First-principles data

Calculations on Si substituting for Se (site 1 of 3) in Ag$_3$PSe$_4$ (space group Pmn2$_1$) (12.5% Si) with TASK (remark: doubtful) yield a net magnetic moment of the simulation cell (spin only) of 0.448 μB and a maximum spin magnetic moment on a single atom of 0.108 μB.
With r2SCAN, we obtain for Al$_7$Ag$_5$Sr (space group Cm) a density of states N(E) averaged over approximately E$_F$ ± 0.4 eV of 0.240 states/eV per atom.
Calculations on Al$_2$Sc$_2$YN$_5$ (space group C2/m) with r2SCAN yield an electron effective mass of 0.41 m_e.
With r2SCAN, we obtain for CsSnSbBr6 (space group P312) a formation energy per atom of -1.2 eV per atom.
With RS-DDH, we obtain for neutral H at an interstitial site in ordered Cd$_{0.375}$Zn$_{0.625}$Se (space group Pmm2) (32-atom cell) (remark: doubtful) a computed largest eigenvalue gap in the neighborhood of the Fermi level of 0.273 eV, a net magnetic moment of the simulation cell (spin only) of 0.500 μB and a maximum spin magnetic moment on a single atom of 0.254 μB.
Calculations on GaCoZr$_4$(101) (space group P4/mcc) (4.1 Å film) with vdW-DF-C09 yield a WF of 3.2 eV.
Calculations on Ni$_2$Pt$_7$Cu$_5$W$_2$ (space group I-42m) with r2SCAN (remark: doubtful: it includes the strain energy of another functional's geometry) yield a formation energy per atom of -0.1 eV per atom.
Calculations on Sr5SnSe6 (space group C2/m) with LDA (remark: doubtful) yield a directional harmonic mean hole mass ⟨1/m$_h$*⟩⁻¹ of 2.110 m_e.